HSE run on trigonal WTaN2 (space group No. 156), with the lattice vectors of WMoN2 finished: density of states within about 0.2 eV of the Fermi level = 0.605 states/eV per atom, mean Fermi velocity = 3.219 10⁵ m/s
HSE run on tetragonal MgZrGa6 (space group No. 123) (remark: doubtful: the k-mesh, or the interpolation on it, may be too coarse) finished: density of states within about 0.2 eV of the Fermi level = 0.353 states/eV per atom